First-principles data

DD-PBE0 on HSE06 geometries run on α-aluminum oxide (R3̄c, #167), O self-interstitial, charge +2, spin 1, about C1 symmetry, nucleus: Al with 6 O at 1.77 to 1.94 Å, 1.87 Å from the atom with the most spin (remark: a lower, rearranged state exists; the ground state is unsure; the sign means little, as η is near 1) finished: ²⁷Al quadrupolar coupling constant = 4.97 MHz
DD-PBE0 run on hydrogen interstitial in low-density a-InGaZnO₄ with a density of 5.24 g cm⁻³, structure 8, 168 atoms per cell, E_F = E_C, μ = ½E(H₂) (remark: a learned potential made the glass; not checked against measurements; includes a lasting rearrangement of the glass) finished: E_form at the most stable site (OH beside 2 trapped e⁻, q = -1) = -0.30 eV
r2SCAN with HSE06 band edges + a polaron self-interaction correction run on HfZrO₄ (HZO) (P2₁, #4), In dopant on a Hf site, chemically ordered alloy (remark: a charge may not be stable; such peaks were too low in GaN; this method missed its lab check on levels) finished: peak photon energy emitted if electron capture by the 0 charge state is radiative = 3.74 eV
rev-vdW-DF2//r2SCAN+rVV10 run on Si₀.₅Ge₀.₅(100)-(2×1) slab with every dimer atom bonded to a single H, etch step (*Ge)2GeF2 + HF(g) → (*Ge)GeF3 + *GeH (HF breaking the Ge-Ge back bond; once the site has reacted with 1 HF), cell area 1.22 nm² (remark: r2SCAN+rVV10 missed its lab check on barriers; one random arrangement of the alloy) finished: E_a from the adsorbed state = 1.78 eV, relative energy of the transition state, with the separated reactants as zero = 1.36 eV, reverse activation barrier, E_a,rev = 1.39 eV
rev-vdW-DF2 run on dissociation step O₂(a) → 2 O(a) on Rh(111) bearing an adlayer of 1.9 EtCp per square nanometre, A = 1.57 nm² (remark: this method missed its lab check on clean surfaces' barriers; the clean surface's value is doubtful; the clean surface's cell may differ in width) finished: change in apparent activation energy relative to the clean surface, both measured from the gas phase = -0.29 eV
LAK on r2SCAN geometries run on 4H-SiC (P63mc) with B on 0.781% of the Si sites (3.8×10²⁰ cm⁻³), periodic array of neutral dopants, site beside 4 C (hexagonal), at the undoped r2SCAN lattice, site symmetry 3m, no spin-orbit coupling (remark: not checked against measurements; another form is close in energy, and other methods may prefer it) finished: Fermi velocity relative to that of the undoped band, corrected for supercell zone folding = 1.02, spectral weight of the unfolded band at the Fermi surface = 72 %, B-projected weight of the band at E_F = 1.4 %, projected weight of the undoped band on the atom to be replaced, at the Fermi surface = 0.2 %
r2SCAN+rVV10 run on amorphous hydrogenated silicon carbide (a-SiC:H) containing 42 at.% hydrogen (Si₄₀C₄₄H₆₀ model), reaction Si-Si + H2O → Si-OH + H-Si of one molecule with one Si-Si bond, at one 2.4 Å bond picked as typical, with the attacked Si bonded to 1 H, 1 C and 2 Si, and the leaving Si to 3 C and 1 Si at angles of 89°, 111° and 119° to the bond, before the molecule comes (remark: the glass is a bond-switching model) finished: net Bader charge of the silicon atom under attack = 1.09 e, AIM charge on the departing silicon atom = 2.21 e
LDA on r2SCAN+rVV10 geometries run on 5-cation-layer free-standing R3 HfO₂(111) slab, indexed on a 5.1 × 5.1 × 5.1 Å cell, with 2 H2O taken up on each face per 44 Å² cell, faces named by its polarization as cut (remark: the same calculation in r2SCAN+rVV10 missed its lab check; the film left that phase as it relaxed, and what it became depends on the search; rough, as the bare film leaves this phase) finished: ΔE_ads per H₂O vs. the bare slab (exothermic if negative) = -1.632 eV
LAK on r2SCAN geometries run on amorphous InGaZnO_x (In/Ga/Zn molar ratio 2/3/1), O atom (bonded to 3 In and 1 Zn; 3.34 Å from the defect) at an O vacancy (charge +2; the missing O was bonded to 1 In and 2 Ga; nearest metals Ga at 2.2 Å, In at 2.3 Å, Ga at 2.4 Å, Ga at 3.4 Å and Zn at 3.5 Å) (remark: such values missed their lab check; a learned potential made the glass) finished: ¹⁷O quadrupole coupling C_Q (eQV_zz/h) = 1.33 MHz
r2SCAN with HSE06 band edges run on ceria (CeO2) (Fm-3m), P on Ce's site (remark: a further charge may be stable; this method missed its lab check) finished: only thermodynamically stable charge state = 1 e
LAK ΔSCF on r2SCAN geometries run on amorphous InGaZnO_x (In/Ga/Zn molar ratio 4/2/3), O atom (neighbours Zn at 1.96 Å (which has 4 O), Ga at 2.02 Å (3 O), Zn at 2.06 Å (4 O), In at 2.09 Å (6 O); 3.17 Å from the defect) at an O vacancy holding one H (charge -1; as H on metal; the missing O was bonded to 1 In, 1 Ga and 1 Zn; nearest metals Ga at 1.4 Å, In at 1.8 Å, Zn at 2.2 Å, In at 3.2 Å and Zn at 3.3 Å) (remark: not checked against measurements; a learned potential made the glass; it may ionize in a larger cell; metals trap two of the electrons, and in HSE06 such forms are almost never as stable as charge +1; without the cell's charged background, about 0.2 eV higher per unit of positive charge) finished: O 1s BE shift vs. mean O BE of the defect-free film = -0.19 eV
PBEsol on rescaled r2SCAN geometries run on WSi₂ (tungsten disilicide) (I4/mmm, #139), free-standing 0.95 nm diameter [110] nanowire, wire stoichiometry W₈Si₁₆, 24 atoms in the 1D unit cell, temperature 300 K, axial current flow (remark: not checked against measurements; partly reconstructed from the ideal cut) finished: ballistic conductance = 2.60 G₀, Sharvin conductance per unit cross section G_Sh/A = 0.284 ×10¹⁵ S/m², ballistic conductance per unit area relative to bulk = 2.07, σ/σ_bulk (same constant τ) = 1.11
rev-vdW-DF2 run on SiClF₂ adsorbate on the Si termination of hexagonal MoSi₂(101̄1) (remark: some starts fell apart, so it may be short-lived) finished: nearest-neighbour Si_ads–Mo_surf distance = 2.56 Å, maximum F–Si bond distance in the adsorbate = 1.64 Å, Si-Cl bond length of the adsorbed species = 2.12 Å
PBEsol + Boltzmann transport run on β1-NiZn (P4/mmm) (remark: the same calculation in r2SCAN missed its lab check) finished: phonon-limited electron mean free path at 295 K along the a axis, calculated as ρλ divided by the phonon-limited resistivity = 27.2 nm, c-axis electron mean free path at 295 K, ρλ/ρ_ph = 26.5 nm, current-weighted electron MFP along a at 295 K = 28.8 nm, current-weighted average electronic mean free path in the c direction at 295 K = 28.3 nm
HSE06 run on wurtzite GaN (P63mc), Se on N's site, with the pure elements as reservoirs (remark: not checked against measurements) finished: formation energy ΔE_f with the Fermi level at the center of the bandgap = 1.64 eV, thermodynamically stable charge state at E_F = E_VBM + E_g/2 = 1 e, formation energy at the VBM for charge state +1 = 0.04 eV
r2SCAN-D4//ωB97X-D3(BJ) run on gas-phase electron-impact dissociative ionization e + ZnCl(NSi₂H₆) → ZnCl⁺ + NSi₂H₆ + 2e (remark: not checked against measurements) finished: thermochemical threshold at 0 K = 12.78 eV
r2SCAN + spin-orbit coupling run on YNi₄B (P6/mmm, #191), crystal structure from r2SCAN finished: ballistic conductance per unit area across the (0001) plane = 0.629 ×10¹⁵ S/m², ballistic conductance per unit area across the (101̄0) plane = 0.329 ×10¹⁵ S/m², ballistic conductance per unit area across the (112̄0) plane = 0.332 ×10¹⁵ S/m², ballistic conductance per unit area across the (101̄1) plane = 0.477 ×10¹⁵ S/m²
r2SCAN on r2SCAN+rVV10 geometries run on Zr_Ga at the 180° (101̄0) domain wall in wurtzite GaN, inversion boundary IDB* with zigzag structure, defect with q = +1, periodic wall area 99 Å² per defect, wall moved without bending (remark: not checked against measurements) finished: E_b of the pristine domain wall (same wall area) = 3.418 eV
rev-vdW-DF2//r2SCAN+rVV10 run on AlMe3 adsorbed on fluorinated bixbyite In2O3(111), with 10.1 F per nm², molecularly adsorbed at 0.56 per nm² (remark: not checked against measurements; partly dissociated, with a bond stretched by over 18%; one of several forms of this termination; at best metastable, as a reacted form is lower in r2SCAN+rVV10) finished: binding energy relative to ½ Al2Me6(g) (negative = more stable than the free dimer) = -1.54 eV
r2SCAN+rVV10 run on pristine Mo(110), reaction MoOCl4 → MoOCl3* + Cl* at a full inhibitor layer of acetic acid (bound by AcOH → C2H3O* + O* + ½ H2; 3.9 per nm²), supercell area of 1.54 nm² (remark: not checked against measurements; from a constrained structure, not a true saddle) finished: transition-state level, with the zero of energy at the separated reactants = -2.22 eV
optB88-vdW//rev-vdW-DF2 run on Al(MeCp)I adsorbed on Al/Sc-terminated Al3Sc(111) (remark: the same calculation in rev-vdW-DF2 missed its lab check; an adsorbate has partly split) finished: ΔE_f [Al(s), CH₄(g), HI(g), H₂(g) reference] = 3.48 eV
r²SCAN run on amorphous In-Ga oxide (In:Ga = 1:5), Ga atom (neighbours O at 1.89, 1.91, 1.93, 1.93 and 2.01 Å; nearest metal Ga at 2.87 Å; 3.29 Å from the defect) at an O vacancy holding one H (charge 0; as H on metal; the missing O was bonded to 3 Ga; nearest metals Ga at 1.8 Å, Ga at 1.9 Å, Ga at 2.2 Å, Ga at 3.3 Å and In at 3.9 Å) (remark: a learned potential made the glass; the structure isn't a minimum in HSE06; this form is never the stable one in HSE06) finished: s-projected atomic spin population (PAW sphere) = 0.007 electrons, atomic p spin population (PAW sphere) = 0.006 electrons, d contribution to the atomic spin moment inside the PAW sphere = 0.001 electrons
PBE0-D3(BJ) run on gas-phase reaction In(NMe2)3 + H2O → In(NMe2)2(OH) + HNMe2 finished: imaginary frequency of the transition state (absolute value) = 658 cm⁻¹, O···H separation in the TS structure for the bond undergoing scission = 1.134 Å, In···N separation in the TS structure for the bond undergoing scission = 2.164 Å, internuclear distance of the partially formed N-H bond in the activated complex = 1.406 Å, internuclear distance of the partially formed In-O bond in the activated complex = 2.287 Å
PBE0-D3(BJ) on r2SCAN+rVV10 geometries run on B-doped silica glass with B/Si = 4/15 (simulated as Si₃₀B₈O₇₂), reaction Si-O + H2O → Si-OH + H-O of one molecule with one Si-O bond, typical-bond average, N = 3 (remark: the same calculation in r2SCAN+rVV10 missed its lab check on reaction energies; the glass is a bond-switching model) finished: product-state energy with the free molecule plus empty glass as the zero of energy (negative = more stable) = 0.40 eV